Q: What does r2SCAN give for Sr₄Ir₃C₅ (C2/m) (remark: metallic, and in good metals electrons carry most of the heat)?
A: The B/G is 2.78, the longitudinal wave speed cL is 4.16 km/s, the transverse sound velocity is 2.05 km/s, the average speed of sound is 2.30 km/s, the Debye temperature is 256 K and the minimum phonon thermal conductivity is 0.64 W/m-K.

Q: What does r2SCAN give for CaAl₂S₄ (Pnma)?
A: The number of electrons in occupied 3p states per Al atom is 1.6, the number of electrons in occupied 3p states per S atom is 4.9 and the S 3p-band center vs. VBM (occupied states) is -1.99 eV.

Q: What does r²SCAN+rVV10 give for C10H6Br4Cl2CoN2 (P-4b2)?
A: The incompressibility is 19 GPa.

Q: What does r2SCAN give for TbRuSi (Pnma)?
A: The enthalpy of formation is -0.88 eV per atom.